Task: estimate the DFT (PBEsol) result for NbMoRuCo (#216) (ε_[111] = +1.2%, uniaxial) (remark: doubtful).
Answer: net magnetization 0.1 μB/atom

Task: estimate the hybrid DFT (HSE06) result for GdCdAsO (#129) (keeping the GdZnAsO lattice).
Answer: net magnetization 1.8 μB/atom

Q: What does HSEsol give for MnPtFe6 (P-6m2)?
A: The net magnetization is 2.8 μB/atom.

Task: estimate the r²SCAN+rVV10 result for CrCu5 (#65) (keeping the CrNi5 lattice).
Answer: net magnetization 0.6 μB/atom

Q: What does DFT (r2SCAN) give for TiCuAgF8 (#156) (at a pressure of 4 GPa) (remark: doubtful)?
A: The net magnetization is 0.1 μB/atom.

Q: What does DFT (PBEsol) give for V6AlGa (#115)?
A: The net magnetization is 0.0 μB/atom.

Q: What does mBEEF give for Mn2Rh3Sb (#164)?
A: The net magnetization is 1.7 μB/atom.

Task: estimate the N12 result for SmFeGe (#129).
Answer: net magnetization 2.0 μB/atom

Q: What does HISS give for Gd2Cu2AlGa5 (#38)?
A: The net magnetization is 1.4 μB/atom.

Q: What does DFT (r2SCAN) give for Co3Pd5 (#25)?
A: The net magnetization is 0.9 μB/atom.

Q: What does DFT (PBEsol) give for Ni3PtPd3Al (#15)?
A: The net magnetization is 0.2 μB/atom.

Task: estimate the vdW-DF-cx result for FeBiO4 (#88) (at a pressure of 6 GPa).
Answer: net magnetization 0.5 μB/atom

Q: What does r²SCAN+SOC give for ScVTa2O8 (#3)?
A: The net magnetization is 0.2 μB/atom.

Q: What does DFT-LDA give for Mg6Co2Ag (#164)?
A: The net magnetization is 0.1 μB/atom.

Q: What does DFT (r2SCAN) give for FePd3 (Pmmn) (spins up-down-up-down)?
A: The net magnetization is 0.0 μB/atom.
Experimentally, FePd3 (Cu3Au type, Pm-3m) has a saturation moment per atom of 1 μB (approximate value).

Task: estimate the DFT (r2SCAN) result for Mg2CrAsO6 (Cmcm).
Answer: net magnetization 0.0 μB/atom